First-principles data

K2SnO3 (space group Pnma), at 300 K / r2SCAN meta-GGA / phonon frequency below which 50% of the heat is carried for a grain size of 100 nm 77 cm-1 / phonon frequency below which 90% of the heat is carried for a grain size of 100 nm 474 cm-1
Na₄Zr₂Si₃O₁₂ (space group R-3c, No. 167) / r2SCAN meta-GGA / root mean square atomic displacement (Na, ∥ c, 298 K) 0.214 Å / rms thermal displacement of Na atoms normal to the c axis at 298 K 0.130 Å / root mean square atomic displacement (Zr, ∥ c, 298 K) 0.062 Å / rms thermal displacement of Zr atoms normal to the c axis at 298 K 0.066 Å / root mean square atomic displacement (Si, ∥ c, 298 K) 0.093 Å / rms thermal displacement of Si atoms normal to the c axis at 298 K 0.063 Å
Ca₃Mo₂O₇ (space group Cc, No. 9) / r2SCAN+U / Ca rms displacement from equilibrium along a, ⟨u_a²⟩^(1/2), at 298 K 0.077 Å / rms vibrational amplitude of Ca in the b direction at 298 K 0.086 Å / root mean square atomic displacement (Ca, ∥ c, 298 K) 0.084 Å / Mo rms displacement from equilibrium along a, ⟨u_a²⟩^(1/2), at 298 K 0.060 Å / rms vibrational amplitude of Mo in the b direction at 298 K 0.056 Å / root mean square atomic displacement (Mo, ∥ c, 298 K) 0.055 Å
K₂BeI₄ (space group P2₁/m, No. 11) / r2SCAN+rVV10 / closest Be–I contact distance 2.42 Å / closest K–I contact distance 3.44 Å
GaTaO₄ (space group C2/m, No. 12) / r2SCAN meta-GGA / static relative permittivity 12
ceria (CeO2) (space group Fm-3m) / r2SCAN meta-GGA / temperature coefficient of the conduction band edge at 300 K (fixed lattice) -0.17 meV/K / zero-point shift ΔE_CBM excluding lattice expansion -211 meV / conduction band edge shift at 300 K (fixed lattice) -230 meV
Li₂CdSn (space group F-43m, No. 216), electrons / r2SCAN + spin-orbit coupling (remark: The undoped crystal's own electrons and holes change the coefficient by 10 μV/K or more up to 10²⁰ per cm³ at 300 K, up to 10²⁰ at 600 K and up to 10²¹ at 900 K, and the second set's often at heavier doping and lower temperature too. Those values, of which some even have their sign reversed, hang on the overlap, and on giving electrons and holes the same relaxation time. r2SCAN can close a real gap. HSE06 gives these bands no gap) / (S²σ/τ)_max at T = 300 K 26 ×10¹⁰ W/(m K² s) / (S²σ/τ)_max at T = 600 K 83 ×10¹⁰ W/(m K² s) / (S²σ/τ)_max at T = 900 K 140 ×10¹⁰ W/(m K² s)
BaB₂Se₄ (space group Cc, No. 9) / r2SCAN+rVV10 and r2SCAN / elastic stiffness C11 48.0 GPa / elastic stiffness C12 23.3 GPa / elastic stiffness C13 25.4 GPa / elastic stiffness C22 50.2 GPa / elastic stiffness C23 23.2 GPa / elastic stiffness C33 71.6 GPa
LaRu₂As₂ (space group I4/mmm, No. 139) / r2SCAN meta-GGA / energy of the highest-frequency phonon mode 35 meV
K₃ZrIr₂O₉ (space group P6₃/mmc, No. 194), calculated at 600 K / r2SCAN meta-GGA / phonon frequency below which 50% of the heat is carried for a grain size of 100 nm 68 cm-1 / phonon frequency below which 90% of the heat is carried for a grain size of 100 nm 204 cm-1
WMoS4 (space group P-6m2), at 300 K / r2SCAN+rVV10 / lattice thermal conductivity 98 W m-1 K-1 / monoisotopic lattice thermal conductivity 130 W m-1 K-1 / phonon thermal conductivity for a grain size of 100 nm 29 W m-1 K-1 / lattice contribution to the thermal diffusivity 51 mm²/s / ρc_v 1.92 MJ/(m³ K) / Cv-weighted anharmonic phonon linewidth as % of frequency 0.17
Y₄Al₄O₁₁ (space group Pm, No. 6) / r2SCAN meta-GGA / longitudinal e_max 0.44 C/m² / maximum longitudinal piezoelectric strain coefficient 1.6 pC/N / largest shear piezoelectric strain coefficient 3.6 pC/N / absolute hydrostatic piezoelectric constant dh 1.5 pC/N / maximum g33 over all directions 8.9 mV m/N / highest electromechanical coupling constant K² (thickness mode) 0.3 %